Computed values

Al4AsS3 (I4/mmm), +1.2% [001] uniaxial strain / HSEsol (remark: without LO-TO splitting) / top zone-centre optical mode: 302 cm⁻¹
CuCa3Sr (Pm-3m) / BEEF-vdW (remark: doubtful) / mean density of states in a window of roughly ±0.2 eV centred on E_F: 1.182 states/eV per atom